Crystal & Space group & System & Functional & Result \\
\hline
rhombohedral Ca1 Ir1 O3 & R-3, rhombohedral & (0001) surface plane, slab thickness = 19.4 Å & r2SCAN & mean NN distance 2.058 Å; film thickness (nucleus to nucleus) 17.09 Å; shortest interatomic distance d_min 1.966 Å \\
orthorhombic Cs2 Pd1 S2 & Immm, orthorhombic & (010) surface plane, slab thickness = 18.4 Å & HSE06 & mean NN distance 2.797 Å; film thickness (nucleus to nucleus) 17.73 Å; shortest interatomic distance d_min 2.385 Å \\
monoclinic La1 O4 Y1 & Cm, monoclinic & (010) surface plane, slab thickness = 4.0 Å & r2SCAN & mean NN distance 1.940 Å; film thickness (nucleus to nucleus) 2.287 Å; shortest interatomic distance d_min 1.488 Å \\
Al1 Mn1 & - & (100)-oriented film, ~8 Å thick, indexed on the ordered crystal's axes, outermost Al replaced by Ga & PBEsol & mean NN distance 2.573 Å; thickness d from the bottommost to the topmost atom 6.677 Å; nearest-neighbour distance from a substitution site to the rest of the slab 2.583 Å \\
orthorhombic Co3 Mo1 W2 & Pmm2, orthorhombic & (110) surface plane, slab thickness = 4.3 Å & r2SCAN & mean NN distance 2.362 Å; film thickness (nucleus to nucleus) 2.253 Å; shortest interatomic distance d_min 2.305 Å \\
monoclinic Fr1 O4 Rb1 & C2/m, monoclinic & (010) surface plane, slab thickness = 6.4 Å & r2SCAN & mean NN distance 1.853 Å; film thickness (nucleus to nucleus) 4.310 Å; shortest interatomic distance d_min 1.305 Å \\
orthorhombic Al5 Cu1 & Pmmm, orthorhombic & (110) surface plane, slab thickness = 9.0 Å & r2SCAN & mean NN distance 2.686 Å; film thickness (nucleus to nucleus) 6.766 Å; shortest interatomic distance d_min 2.596 Å \\
tetragonal Al1 In8 & I4/mmm, tetragonal & (100) surface plane, slab thickness = 10.1 Å & r2SCAN & mean NN distance 3.055 Å; film thickness (nucleus to nucleus) 8.270 Å; shortest interatomic distance d_min 2.991 Å \\
hexagonal La1 Ni4 Sn2 Y1 & P-6m2, hexagonal & (11-20) surface plane, slab thickness = 4.3 Å & r2SCAN & mean NN distance 2.455 Å; film thickness (nucleus to nucleus) 2.666 Å; shortest interatomic distance d_min 2.371 Å \\
orthorhombic Al2 Pd1 Ti3 & Cmmm, orthorhombic & (100) surface plane, slab thickness = 9.5 Å & r2SCAN & mean NN distance 2.670 Å; film thickness (nucleus to nucleus) 7.643 Å; shortest interatomic distance d_min 2.559 Å \\
B1 TmSb & - & (001) surface plane, slab thickness = 12.2 Å & PBEsol & mean NN distance 3.058 Å; film thickness (nucleus to nucleus) 9.418 Å; shortest interatomic distance d_min 3.054 Å \\
Au2Bi3 & P63/mmc & (0001) surface, 13.3 Å film & r2SCAN & mean NN distance 2.943 Å; film thickness (nucleus to nucleus) 11.56 Å; shortest interatomic distance d_min 2.880 Å \\
tetragonal O6 Pt1 Sr2 Ti1 & I4/m, tetragonal & (100) surface plane, slab thickness = 5.5 Å & HSE06 & mean NN distance 1.962 Å; film thickness (nucleus to nucleus) 5.003 Å; shortest interatomic distance d_min 1.727 Å \\
monoclinic Au2 Pd1 Sn6 & C2/m, monoclinic & (100) surface plane, slab thickness = 5.0 Å & r2SCAN & mean NN distance 2.752 Å; film thickness (nucleus to nucleus) 4.575 Å; shortest interatomic distance d_min 2.690 Å \\
monoclinic Co1 Ge1 Zr2 & P21/m, monoclinic & (001) surface plane, slab thickness = 13.7 Å & r2SCAN & mean NN distance 2.538 Å; film thickness (nucleus to nucleus) 12.31 Å; shortest interatomic distance d_min 2.414 Å \\
cubic Al2 Co1 Fe1 & Fm-3m, cubic & (110) surface plane, slab thickness = 4.0 Å & PBEsol & mean NN distance 2.500 Å; film thickness (nucleus to nucleus) 2.682 Å; shortest interatomic distance d_min 2.486 Å \\
tetragonal Al1 Rh4 & I4/m, tetragonal & (110) surface plane, slab thickness = 4.2 Å & r2SCAN & mean NN distance 2.546 Å; film thickness (nucleus to nucleus) 2.994 Å; shortest interatomic distance d_min 2.537 Å \\
tetragonal Cu1 Fe2 Ni3 & P4/mmm, tetragonal & (110) surface plane, slab thickness = 3.5 Å & r2SCAN & mean NN distance 2.389 Å; film thickness (nucleus to nucleus) 2.068 Å; shortest interatomic distance d_min 2.326 Å \\
tetragonal Hf1 Se1 & I41md, tetragonal & (100) surface plane, slab thickness = 7.0 Å & r2SCAN & mean NN distance 2.660 Å; film thickness (nucleus to nucleus) 5.760 Å; shortest interatomic distance d_min 2.566 Å \\
Au4In & I4/m & (100) surface, 9.9 Å film & r2SCAN & mean NN distance 2.791 Å; film thickness (nucleus to nucleus) 8.450 Å; shortest interatomic distance d_min 2.736 Å \\
tetragonal Co1 Ni1 Pt2 & P4/mmm, tetragonal & (110) surface plane, slab thickness = 3.8 Å & r2SCAN & mean NN distance 2.544 Å; film thickness (nucleus to nucleus) 1.859 Å; shortest interatomic distance d_min 2.511 Å \\
cubic Sb1 Ti3 & Pm-3m, cubic & (111) surface plane, slab thickness = 4.7 Å & r2SCAN & mean NN distance 2.761 Å; film thickness (nucleus to nucleus) 2.967 Å; shortest interatomic distance d_min 2.693 Å \\
monoclinic Bi1 O4 Sc1 & P2/c, monoclinic & (001) surface plane, slab thickness = 10.6 Å & HSE06 & mean NN distance 2.035 Å; film thickness (nucleus to nucleus) 9.769 Å; shortest interatomic distance d_min 1.983 Å \\
hexagonal Bi1 Na1 Sr1 & P-62m, hexagonal & (10-10) surface plane, slab thickness = 21.6 Å & HSE06 & mean NN distance 3.273 Å; film thickness (nucleus to nucleus) 20.20 Å; shortest interatomic distance d_min 3.118 Å \\
orthorhombic Se3 Sn2 Sr1 & Pmc21, orthorhombic & (110) surface plane, slab thickness = 11.3 Å & HSE06 & mean NN distance 2.781 Å; film thickness (nucleus to nucleus) 11.49 Å; shortest interatomic distance d_min 2.633 Å \\
Ti2TaBi & - & (110) film, about 12 Å thick, with Sb for the outermost Bi & PBEsol & mean NN distance 2.779 Å; thickness d from the bottommost to the topmost atom 10.38 Å; nearest-neighbour distance from a substitution site to the rest of the slab 2.979 Å \\
tetragonal Ni1 Pt2 & I4/mmm, tetragonal & (100) surface plane, slab thickness = 8.1 Å & r2SCAN & mean NN distance 2.487 Å; film thickness (nucleus to nucleus) 6.577 Å; shortest interatomic distance d_min 2.334 Å \\
rhombohedral C3 Hf2 N1 Ti2 & R-3m, rhombohedral & (11-20) surface plane, slab thickness = 7.9 Å & r2SCAN & mean NN distance 2.124 Å; film thickness (nucleus to nucleus) 6.498 Å; shortest interatomic distance d_min 2.004 Å \\
Hf3Zr2Se10 & C2/m & sheet, 2 layers & HSE06+D3 & mean NN distance 2.666 Å; thickness d from the bottommost to the topmost atom 9.488 Å; mean interlayer distance 6.340 Å \\
Ga1 Ir2 W1 & - & (110)-oriented film, thickness ~10 Å, In replacing the outermost Ga atoms & PBEsol & mean NN distance 2.605 Å; thickness d from the bottommost to the topmost atom 9.380 Å; nearest-neighbour distance from a substitution site to the rest of the slab 2.793 Å \\
monoclinic Hf3 S4 Te2 & C2/m, monoclinic & two-dimensional crystal, 1-layer slab & r2SCAN+D3(BJ) & mean NN distance 2.599 Å; thickness d from the bottommost to the topmost atom 3.803 Å; lattice parameter a 3.714 Å; b-axis lattice constant 19.43 Å \\
orthorhombic Ca3 Fe1 N3 & Cmcm, orthorhombic & (010) surface plane, slab thickness = 9.9 Å & r2SCAN & mean NN distance 2.053 Å; film thickness (nucleus to nucleus) 8.120 Å; shortest interatomic distance d_min 1.802 Å \\